Q: What does HSE06 give for Pb5SrTe6 (C2/m)?
A: The a-axis length is 8.029 Å, the b lattice parameter is 13.90 Å, the c-axis lattice parameter is 8.026 Å, the theoretical density is 7.427 g/cm³, the average nearest-neighbor distance is 3.254 Å and the β angle of the conventional unit cell is 109.5 degrees.